According to r2SCAN, the Cl(Se) defect in VSnS3Se [Ima2] (25% Cl doping) has an electronic density of states near the Fermi level (within about 0.4 eV) of 0.359 states/eV per atom, a spin polarisation near the Fermi level of 77.44 %, a total magnetization of the cell of 4.998 Bohr magnetons and a maximum site-projected spin moment of 1.499 Bohr magnetons.
At the r²SCAN+SOC level, the neutral V(La) defect in La2Zn7Ga [P-4m2] (30-atom supercell, elemental reference states) (remark: doubtful: it includes the strain energy of another functional's geometry) shows a defect formation energy of 3.96 eV.
At the PET-OMAD-S (machine-learned potential) level, the (110) surface plane of CdCN2 [I-42d] (film 13.8 angstroms in thickness) shows a surface energy σ of 0.28 J/m^2.
At the r²SCAN+rVV10 level, the (010) surface plane of In2MnZr2S6 [C2/m] (film 5.4 angstroms in thickness) (remark: not the ground state) shows an ionization energy of 4.80 eV.